First-principles data

* CdHg4Se3Te2 (Imm2): Stillinger-Weber (force field) bulk modulus B 47 GPa
* monoclinic IrAsTe (P21/c, #14), Ir_i[0], 24-site supercell: HSE06 calculated widest band gap in the vicinity of the Fermi level 0.407 eV, calculated energy gap between occupied and unoccupied states 0.000 eV
* ZrPdIn5 (P4/mmm), Ni substituting for Pd, 1 in 4: HSE06 substitution energy E_sub 0.90 eV
* rhombohedral Lu8O8H3F5 (R3m, #160): r²SCAN calculated energy band gap 4.70 eV